Calculated properties

half-Heusler NiTmSb by r²SCAN → shear modulus of elasticity 67.7 GPa, modulus of elasticity in tension 167 GPa, transverse contraction ratio 0.23, density 9.52 g/cc, bulk modulus under hydrostatic loading 104 GPa, A^U 0.12
Zr-Pd compound Zr7Pd3 (P63mc, No. 186) by r²SCAN → ρλ along the worst axis 47.5 ×10⁻¹⁶ Ω m²